r²SCAN run on Pca21-phase ZrO2 containing Ce on 12.5% of the cation sites, the dopants grouped on adjacent sites, unstrained Zr28Ce4O64 supercell (remark: not checked against measurements) finished: bulk modulus (Voigt–Reuss–Hill average) = 200 GPa, modulus of rigidity (Hill average) = 96 GPa
LDA run on Pca2₁ Hf0.5Zr0.5O2 with Ca on 6.25% and W on 6.25% of the cation sites, fully relaxed, single Hf14Zr14Ca2W2O64 SQS (remark: not checked against measurements) finished: bulk modulus (Voigt–Reuss–Hill average) = 217 GPa, modulus of rigidity (Hill average) = 107 GPa
r²SCAN run on Pca2₁ HfO2 with Y on 3.12% and Ta on 3.12% of the cation sites, fully relaxed, single Hf30YTaO64 SQS (remark: not checked against measurements) finished: bulk modulus (Voigt–Reuss–Hill average) = 217 GPa, modulus of rigidity (Hill average) = 116 GPa
r²SCAN run on silicon-doped ZrO2 in the polar Pca2_1 phase, Si on 6.25% of cation sites, fully relaxed, single Zr30Si2O64 SQS (remark: not checked against measurements; the polar phase is strongly distorted; uncertain, as one strain is very soft) finished: bulk modulus (Voigt–Reuss–Hill average) = 176 GPa, modulus of rigidity (Hill average) = 65 GPa
LDA run on polar orthorhombic (Pca21) HfO2 with Cr on 18.8% of the cation sites and compensating vacancies on 4.69% of the O sites, fully relaxed, single Hf26Cr6O61 SQS (remark: not checked against measurements; uncertain, as one strain is very soft) finished: bulk modulus (Voigt–Reuss–Hill average) = 167 GPa, modulus of rigidity (Hill average) = 82 GPa
GGA-PBEsol run on Y,F-codoped polar orthorhombic HfO2 (Pca2₁) with Y on 12.5% of cation sites and F on 6.25% of anion sites, fully relaxed, single Hf28Y4O60F4 SQS (remark: not checked against measurements) finished: bulk modulus (Voigt–Reuss–Hill average) = 212 GPa, modulus of rigidity (Hill average) = 103 GPa
LDA run on polar orthorhombic (Pca21) Hf0.5Zr0.5O2 with Y on 6.25% of the cation sites, Ti on 3.12% of the cation sites and compensating vacancies on 1.56% of the O sites, stress-free, one quasi-random Zr15Hf14Y2TiO63 cell (remark: not checked against measurements) finished: bulk modulus (Voigt–Reuss–Hill average) = 227 GPa, modulus of rigidity (Hill average) = 104 GPa
HSE run on Ca-doped polar orthorhombic (Pca2_1) Hf0.5Zr0.5O2 with Ca on 3.12% of cation sites, compensating vacancies on 1.56% and uncompensated vacancies on 3.12% of the O sites, fully relaxed, single Zr16Hf15CaO61 SQS (remark: not checked against measurements) finished: bulk modulus (Voigt–Reuss–Hill average) = 210 GPa, modulus of rigidity (Hill average) = 104 GPa
r2SCAN+rVV10 run on zirconium-doped tetragonal HfO2 (P42/nmc) at 25% cation substitution, dopants stacked in consecutive adjacent cation planes normal to the polar structure's b axis, unstrained Hf24Zr8O64 supercell (remark: not checked against measurements) finished: bulk modulus (Voigt–Reuss–Hill average) = 206 GPa, modulus of rigidity (Hill average) = 75 GPa
r2SCAN+rVV10 run on tetragonal Hf0.5Zr0.5O2 (P42/nmc) with cation sites 12.5% occupied by W and 6.25% vacant as charge compensation, fully relaxed, single Zr14Hf12W4O64 SQS (remark: not checked against measurements; the tetragonal cell is distorted, and is tetragonal only on average) finished: bulk modulus (Voigt–Reuss–Hill average) = 168 GPa, modulus of rigidity (Hill average) = 64 GPa
GGA-PBEsol run on Pca2₁ ZrO2 with La on 6.25% and W on 3.12% of the cation sites, fully relaxed, single Zr29La2WO64 SQS (remark: not checked against measurements) finished: bulk modulus (Voigt–Reuss–Hill average) = 191 GPa, modulus of rigidity (Hill average) = 93 GPa
r2SCAN+rVV10 run on monoclinic P21/c ZrO2 doped with 6.25% C on the cation sites, fully relaxed, single Zr30C2O64 SQS (remark: not checked against measurements) finished: bulk modulus (Voigt–Reuss–Hill average) = 198 GPa, modulus of rigidity (Hill average) = 87 GPa
r2SCAN+rVV10 run on t-phase HfO2 (space group P42/nmc) with 37.5 cation% Sn, fully relaxed, single Hf20Sn12O64 SQS (remark: not checked against measurements; the tetragonal cell is distorted, and is tetragonal only on average) finished: bulk modulus (Voigt–Reuss–Hill average) = 186 GPa, modulus of rigidity (Hill average) = 65 GPa
r²SCAN run on polar orthorhombic (Pca21) HfO2 with Be on 9.38% of the cation sites and compensating vacancies on 4.69% of the O sites, fully relaxed, single Hf29Be3O61 SQS (remark: not checked against measurements; the polar phase is strongly distorted; a more distorted form of the stress-free polar phase is lower) finished: bulk modulus (Voigt–Reuss–Hill average) = 190 GPa, modulus of rigidity (Hill average) = 86 GPa
r²SCAN run on orthorhombic Pca2_1 ZrO2 with La and Ti on 6.25% and 3.12% of the cation sites and compensating V_O on 1.56% of the O sites, fully relaxed, single Zr29La2TiO63 SQS (remark: not checked against measurements) finished: bulk modulus (Voigt–Reuss–Hill average) = 169 GPa, modulus of rigidity (Hill average) = 88 GPa
r2SCAN+rVV10 run on tetragonal ZrO2:Ga,V (P42/nmc, 6.25% Ga and 6.25% V relative to all cations), fully relaxed, single Zr28Ga2V2O64 SQS (remark: not checked against measurements; the tetragonal cell is distorted, and is tetragonal only on average) finished: bulk modulus (Voigt–Reuss–Hill average) = 195 GPa, modulus of rigidity (Hill average) = 60 GPa